## Pt-Mg-In compound Pt<sub>2</sub>Mg<sub>3</sub>In (Pn-3m)
PET-OMat-S (machine-learned potential) results
bulk modulus: 76 GPa

## Rh-Zn-Ga compound Rh<sub>3</sub>ZnGa<sub>2</sub> (P4/mmm)
DFT (PBEsol) results
bulk modulus: 211 GPa